formula  space group  functional  remark  result
P63/mmc MoSe2(0001) covered by I4/mcm W2B(001)  -  r2SCAN+rVV10  this method failed a lab check: work of separation  ideal work of separation 1.63 J/m2
Ba4 Bi2 O1  I4mm, No. 107  r2SCAN+rVV10  -  total magnetic moment per atom 0.00 μ_B/atom